Simulation summary

Formula, Symmetry, Theory, Energy of formation [eV/atom]
KCsS, "Pnma, #62", PBEsol, -1.08